## W2Hf2C3 (R-3m, rhombohedral), phosphorus-on-carbon substitution (next to 3 Hf and 3 W), 1-in-12 replacement
r²SCAN+SOC results
density of states within about 0.4 eV of the Fermi level: 0.459 states/eV per atom

## SnGeSi4 (Cm, monoclinic), indium-on-silicon substitution (site 3 of 8), 1-in-24 replacement
DFT-LDA results
remark: doubtful
density of states within about 0.4 eV of the Fermi level: 0.107 states/eV per atom

## SnSiGe2 (P3m1), under +2% of biaxial strain in the (0001) plane
AM05 results
density of states within about 0.4 eV of the Fermi level: 0.104 states/eV per atom

## ordered NbS0.5Se1.5 (P3m1, trigonal), neutral vacant selenium site (site 1 of 3), supercell of 24 atoms
PBE+D3(BJ) results
remark: doubtful
density of states within about 0.4 eV of the Fermi level: 0.564 states/eV per atom